Calculated properties

YMo₅ (P4/mmm, no. 123), lattice fixed to that of ScMo₅ | LDA | density of states within about 0.2 eV of the Fermi level 0.758 states/eV per atom
InCu (P6₃/mmc, no. 194), pressurized to 5 GPa | r2SCAN+SOC | density of states within about 0.2 eV of the Fermi level 0.416 states/eV per atom | mean Fermi velocity 10.66 10⁵ m/s
ordered TaGe₀.₅Si₁.₅ (C2, no. 5) | optB88-vdW | density of states within about 0.2 eV of the Fermi level 0.281 states/eV per atom
Sc3As2Bi (P-3m1) | LDA+U | density of states within about 0.2 eV of the Fermi level 0.330 states/eV per atom
Ti3Ge5As (C2) | HSE06 | density of states within about 0.2 eV of the Fermi level 0.278 states/eV per atom
Cu₃AsTe₄ (I-42m, no. 121) | r²SCAN | density of states within about 0.2 eV of the Fermi level 0.322 states/eV per atom
Au₂CuSn (P4/mmm, no. 123) | HISS+SOC | density of states within about 0.2 eV of the Fermi level 0.245 states/eV per atom | mean Fermi velocity 12.55 10⁵ m/s
V4GaSn (P4/mmm) | r²SCAN | density of states within about 0.2 eV of the Fermi level 0.601 states/eV per atom
ScInGaAl (Pmmm, no. 47) | revTPSS | density of states within about 0.2 eV of the Fermi level 0.433 states/eV per atom
MgScCu2 (Fm-3m), +2% biaxial strain in the (111) plane | WC | density of states within about 0.2 eV of the Fermi level 0.717 states/eV per atom | mean Fermi velocity 4.745 10⁵ m/s
ordered Ni₄Sn₀.₅Ge₀.₅ (C2/m, no. 12), lattice fixed to that of Pd₈SnGe | PBEsol | density of states within about 0.2 eV of the Fermi level 1.702 states/eV per atom | spin polarisation near the Fermi level -43.06 % | largest spin moment on one atom 0.311 μB
NbAuAl (P6₃/mmc, no. 194) | LDA | density of states within about 0.2 eV of the Fermi level 0.697 states/eV per atom
SrAl₂ (P4/nmm, no. 129) | HSE06 | density of states within about 0.2 eV of the Fermi level 0.166 states/eV per atom
MnFe2Si (Fm-3m) | optB86b-vdW | density of states within about 0.2 eV of the Fermi level 1.020 states/eV per atom | mean Fermi velocity 1.303 10⁵ m/s | spin polarisation near the Fermi level 98.45 % | largest spin moment on one atom 2.441 μB
MgAuIn (F-43m, no. 216) | r²SCAN | density of states within about 0.2 eV of the Fermi level 0.378 states/eV per atom | mean Fermi velocity 11.15 10⁵ m/s | Drude plasma energy (mean over directions) 7.599 eV | resistivity times mean free path, ρλ (mean over directions) 10.05 10⁻¹⁶ Ω m²
Sn₃C (R-3m, no. 166) | r²SCAN | density of states within about 0.2 eV of the Fermi level 0.365 states/eV per atom | Drude plasma energy (mean over directions) 7.336 eV | Drude plasma energy (in the basal plane) 8.007 eV | Drude plasma energy (along c) 5.764 eV | resistivity times mean free path, ρλ (mean over directions) 10.73 10⁻¹⁶ Ω m² | resistivity times mean free path, ρλ (in the basal plane) 9.602 10⁻¹⁶ Ω m²
Zr₂S₂SeTe (P3m1, no. 156), (0001) plane strained biaxially by +0.5% | HSE06+D3(BJ) | density of states within about 0.2 eV of the Fermi level 0.176 states/eV per atom | energy relative to the unstrained cell 0.532 meV/atom | mean in-plane stress, positive in tension 0.727 GPa
LaAuSn (P6₃mc, no. 186), (0001) plane strained biaxially by +2% | OFR2 (remark: doubtful: the average over energy may be far from the value at the Fermi level itself, and can even change the other way) | density of states within about 0.2 eV of the Fermi level 0.213 states/eV per atom
Ag2InSnSb2 (R3m), -2.25% uniaxial strain along [0001], other dimensions held | HSEsol | density of states within about 0.2 eV of the Fermi level 0.272 states/eV per atom | energy relative to the unstrained cell 3.094 meV/atom | uniaxial stress, positive in tension -1.803 GPa
V2CGe (P63/mmc) | SCAN | density of states within about 0.2 eV of the Fermi level 0.598 states/eV per atom
VCuNi (P-6m2, no. 187), lattice fixed to that of VPtNi | optB86b-vdW | density of states within about 0.2 eV of the Fermi level 1.016 states/eV per atom | mean Fermi velocity 2.657 10⁵ m/s
TiTaNi₂Si₂ (Amm2, no. 38) | rVV10 | density of states within about 0.2 eV of the Fermi level 0.647 states/eV per atom
LaRh₂Si₂N (I4/mmm, no. 139), (100) plane strained biaxially by +3% | HSE06 | density of states within about 0.2 eV of the Fermi level 0.289 states/eV per atom | energy relative to the unstrained cell 23.51 meV/atom | mean in-plane stress, positive in tension 7.787 GPa
CaRhZn (Imma, no. 74) | LDA | density of states within about 0.2 eV of the Fermi level 0.471 states/eV per atom
TiSi (P4/mmm), on the lattice of TiAl | PBEsol (remark: doubtful) | density of states within about 0.2 eV of the Fermi level 0.563 states/eV per atom
In₄NP₃ (R3m, no. 160), (0001) plane strained biaxially by +3% | r2SCAN+SOC (remark: doubtful: the average over energy may be far from the value at the Fermi level itself, and can even change the other way) | density of states within about 0.2 eV of the Fermi level 0.040 states/eV per atom
Ba₂Pb₂P₂O (I4/mmm, no. 139) | LDA | density of states within about 0.2 eV of the Fermi level 0.165 states/eV per atom
SrMg₂Pd (R3m, no. 160) | PBEsol | density of states within about 0.2 eV of the Fermi level 0.578 states/eV per atom | mean Fermi velocity 5.949 10⁵ m/s | shear modulus (Hill average) 14.09 GPa | Young's modulus (Hill average) 37.31 GPa | elastic constant C11 64.85 GPa | elastic constant C12 40.07 GPa
Ti₂Hf₂CN₃ (Imm2, no. 44), lattice fixed to that of Ti₂Nb₂CN₃ | rSCAN | density of states within about 0.2 eV of the Fermi level 0.301 states/eV per atom
AuSn₂In (I4/mmm, no. 139), lattice fixed to that of AuAg₂In | r2SCAN+D3(BJ)-ATM | density of states within about 0.2 eV of the Fermi level 0.343 states/eV per atom
CoCu₈ (I4/mmm, no. 139), lattice fixed to that of CoNi₈ | r2SCAN+rVV10 | density of states within about 0.2 eV of the Fermi level 0.320 states/eV per atom | spin polarisation near the Fermi level -11.61 % | largest spin moment on one atom 1.726 μB
RuPt (P4/mmm, no. 123) | LDA | density of states within about 0.2 eV of the Fermi level 1.321 states/eV per atom | mean Fermi velocity 5.107 10⁵ m/s